Simulation summary

PbMg2O4 (Pmma), light: lamp, lifetime: 1, gap: G0W0, bands: semilocal
functional: G0W0 from r²SCAN, with r²SCAN's spin-orbit correction
calculated bandgap of the PV cell absorber: 2.21 eV

PrTh3(110) surface (Pm-3m, cubic)
functional: r2SCAN
surface energy per unit area: 1.15 J m⁻²